Calculated properties

compound & symmetry & functional & remark & mixing enthalpy with respect to Fd$\bar{3}$m Ca$_{2}$Ta$_{2}$O$_{7}$ and Fd$\bar{3}$m Sn$_{2}$Ta$_{2}$O$_{7}$ [meV atom⁻¹] \\
\hline
CaO$_{14}$Sn$_{3}$Ta$_{4}$ & No. 166 & SevenNet-0 (machine-learned potential) & doubtful: the cell and its end members may not have kept one structure & -2.427 \\